First-principles data

| Compound | Symmetry | System | expt. | Method | Result |
|---|---|---|---|---|---|
| NbRu3 | I4/mmm | -3.6% uniaxial strain along [001] | - | DFT-r2SCAN | lattice constant a 3.914 Å; lattice constant c 7.550 Å; density 11.38 g/cm³; mean distance to the nearest neighbour 2.719 Å; shortest distance from Nb to its first shell of neighbours 2.719 Å; longest distance from Nb to its first shell of neighbours 2.767 Å |
| LaMg2O6Sb | R3 | - | - | WC | electron effective mass 0.44 m_e |
| Al6CoLa | P4/mmm | - | - | PET-OMat-S (machine-learned potential) | formation energy -0.38 eV/atom |
| As2Ba3S8 | P-3m1 | - | - | DFT-PBEsol | electron effective mass 0.34 m_e |
| Zn3SeTe2 | C222 | - | - | DFT-PBEsol | lowest optical phonon at the zone centre (negative if imaginary) 41.58 cm⁻¹ |
| NbO5V | P4/nmm | -1% uniaxial strain along [001] | - | DFT-PBEsol | volume 13.2 Å³/atom |
| Al3IrTi2 | Cmmm | - | - | DFT-PBEsol | density of states within about 0.2 eV of the Fermi level 0.660 states/eV per atom |
| AlBiO3 | Pcca | - | AlBiO3 (perovskite, R3c): density 8.201 g/cm³ (from unit-cell volume) | DFT-HSE06 | lattice constant a 5.339 Å; lattice constant b 5.035 Å; lattice constant c 9.944 Å; density 7.056 g/cm³; mean distance to the nearest neighbour 1.852 Å |
| Ag5Zn2 | I4/mmm | - | - | DFT-r2SCAN | bulk modulus 103 GPa |
| Sc2Si4Y | Immm | - | - | DFT-r2SCAN | volume 18.4 Å³/atom |
| As2PTa2 | Cm | - | - | DFT-HSE06 | computed band gap 0.00 eV |
| FeCo4Pt | F-43m | on the lattice of NbCo4Pt | - | DFT (LDA) | density of states within about 0.2 eV of the Fermi level 1.415 states/eV per atom; spin polarisation near the Fermi level -78.78 %; largest spin moment on one atom 2.777 μB |